Calculated properties

With HSE06 on r²SCAN+rVV10 geometries, we obtain for Hf0.5Zr0.5O2:Sc (Pca2₁, 6.25% cation-site substitution, 1.56% of O sites vacant for charge balance) ((001) film at -2% biaxial strain, one quasi-random Hf15Zr15Sc2O63 cell, uniform polarization reversal with oxygen crossing the cation planes, through Pbcm) (remark: not checked against measurements) a switching barrier of 155.1 meV per formula unit.

With LDA, we obtain for HfO2:Mg (Pca2₁, 3.12% cation-site substitution, 1.56% of O sites vacant for charge balance) ((111) film at +1% biaxial strain, one quasi-random Hf31MgO63 cell, lowest unconstrained path found for polarization reversal in 32 formula units) (remark: not checked against measurements) a switching barrier of 54.4 meV per formula unit.

With r²SCAN+rVV10, we obtain for Al/Ta co-substituted Pca2₁ ZrO2 (Al on 6.25% of cation sites, Ta on 6.25% of cation sites) (stress-free, one quasi-random Zr28Al2Ta2O64 cell, lowest unconstrained path found for polarization reversal in 32 formula units) (remark: not checked against measurements; the saddle is unconfirmed) a switching barrier of 10.7 meV per formula unit.

With LDA, we obtain for polar orthorhombic (Pca21) HfO2 with Sn on 18.8% of the cation sites (stress-free, one quasi-random Hf26Sn6O64 cell, lowest unconstrained path found for polarization reversal in 32 formula units) (remark: not checked against measurements; the path passes a structure below both polar states; the saddle is unconfirmed; its saddle is one of uniform reversal) a switching barrier of 63.4 meV per formula unit.

Calculations on polar orthorhombic (Pca21) HfO2 with Sn on 3.12% of the cation sites (stress-free, one quasi-random Hf31SnO64 cell, uniform polarization reversal through the tetragonal structure) with LDA (remark: not checked against measurements) yield a switching barrier of 75.7 meV per formula unit, an energy of the reversed state relative to the start, with the dopants left in place of 0.0 meV per formula unit and a spontaneous polarization (half the charge switched along c) of 56.2 μC/cm².

With r²SCAN+rVV10, we obtain for La-doped wurtzite AlN with La on 16.7% of cation sites, filling adjacent (0001) planes one after another (stress-free, Al40La8N48 cell, lowest unconstrained path found for polarization reversal in 48 formula units) (remark: not checked against measurements; the path passes a structure below both polar states; the saddle is unconfirmed) a switching barrier of 29.3 meV per formula unit.

Calculations on ZrO2:Y (Pca2₁, 6.25% cation-site substitution, 1.56% of O sites vacant for charge balance) ((111) film at -3% biaxial strain, one quasi-random Zr30Y2O63 cell, lowest unconstrained path found for polarization reversal in 32 formula units) with r2SCAN (remark: not checked against measurements; the path passes a structure below both polar states) yield a switching barrier of 15.3 meV per formula unit.

With HSE06 on r²SCAN+rVV10 geometries, we obtain for polar orthorhombic (Pca21) ZrO2 with Ge on 9.38% of the cation sites (stress-free, one quasi-random Zr29Ge3O64 cell, uniform polarization reversal with the polar and spacer layers swapping roles) (remark: not checked against measurements; the polar phase is strongly distorted; the path passes a structure below both polar states) a switching barrier of 4.2 meV per formula unit.

Calculations on polar orthorhombic (Pca21) HfO2 with Al on 12.5% of the cation sites and compensating vacancies on 3.12% of the O sites, with the dopants filling adjacent cation planes in turn, normal to the polar phase's a axis (stress-free, Hf28Al4O62 cell, lowest unconstrained path found for polarization reversal in 32 formula units) with LDA (remark: not checked against measurements) yield a switching barrier of 27.5 meV per formula unit.

Calculations on polar orthorhombic (Pca21) Hf0.5Zr0.5O2 with Ti on 6.25% of the cation sites ((111) film at +3% biaxial strain, one quasi-random Hf15Zr15Ti2O64 cell, uniform polarization reversal with oxygen crossing the cation planes, through Pbcm) with HSE06 on r²SCAN+rVV10 geometries (remark: not checked against measurements) yield a switching barrier of 212.4 meV per formula unit.

Calculations on Si-substituted wurtzite GaN (cation-site fraction 18.8%) with compensating cation vacancies (cation-site fraction 6.25%) (stress-free, one quasi-random Ga36Si9N48 cell, lowest unconstrained path found for polarization reversal in 48 formula units) with r²SCAN+rVV10 (remark: not checked against measurements) yield a switching barrier of 91.9 meV per formula unit.

Calculations on Hf0.5Zr0.5O2:Ca (Pca2₁, 6.25% cation-site substitution, 3.12% of O sites vacant for charge balance) (stress-free, one quasi-random Hf15Zr15Ca2O62 cell, uniform polarization reversal with the polar and spacer layers swapping roles) with HSE06 on r²SCAN+rVV10 geometries (remark: not checked against measurements) yield a switching barrier of 51.8 meV per formula unit.